First-principles data

When an inhibitor layer of aniline (bound by aniline → aniline*) on clean Ir(111) surface (lateral cell area 1.59 nm², 0.6 molecules per square nanometre) is calculated with r2SCAN+rVV10, the average nitrogen–iridium distance for the bonds that attach the adsorbate to the surface is 2.20 Å, the average carbon–iridium distance for the bonds that attach the adsorbate to the surface is 2.18 Å, the mean Bader charge of the largest adsorbed fragment of a molecule is -0.04 e and the Δμ per cell vs. the uninhibited surface (positive for positive end outward) is 1.07 e Å. We ran rev-vdW-DF2 on a 3-atom Ru cluster on monolayer MoSe2 (lowest form found, unreacted with the surface) (remark: the same calculation in r2SCAN+rVV10 missed its lab check) and found that its energy gain per atom on clustering of isolated adatoms (positive if clustering is favourable) is 0.93 eV, its formation energy per atom relative to the bulk metal is 3.43 eV and its mean adsorption energy per atom relative to free atoms (positive = exothermic) is 3.73 eV. We ran transition-state theory on optB88-vdW//r2SCAN+rVV10 on the reaction MoO2Cl2 → MoO2Cl2* (in which the surface's O-Si bond parts) at a full inhibitor layer of butanethiol (bound by BuSH → C4H9S* + H*; 0.7 per nm²) on dried a-SiO$_{2}$ substrate with strained Si exposed at the surface and free OH at 1.4 groups/nm² (1.45 nm² surface unit cell, gas-phase pressure of 10 Pa) (remark: not checked against measurements; an unconfirmed saddle; one patch of a glass that a learned potential made; the slab has a lower form; with estimated vibrations) and found that its Arrhenius activation energy referenced to the adsorbed state at 400 °C is 0.15 eV, its log10 k$_{fwd}$ (k$_{fwd}$ in s⁻¹, adsorbed reactant) at 400 °C is 10.7, its base-10 logarithm of the reverse rate coefficient in s⁻¹ at 400 °C is 6.5 and its log10 of the forward turnover frequency in s⁻¹ at 400 °C, neglecting the reverse reaction is 2.9. We ran HSE06 on r2SCAN geometries on a Ga atom (bonded to 4 O; 2.45 Å from the defect) at interstitial H (charge -1; as a hydroxyl; nearest metals Ga at 2.5 Å, Zn at 2.8 Å, In at 2.9 Å, Ga at 3.0 Å and Zn at 3.3 Å) in amorphous InGaZnO_x (In/Ga/Zn molar ratio 1/1/2) (remark: such values missed their lab check; a learned potential made the glass; metals trap two of the electrons, and in HSE06 such forms are almost never as stable as charge +1; includes a lasting rearrangement of the glass) and found that its ⁷¹Ga quadrupole coupling constant (C_Q) is -16.8 MHz.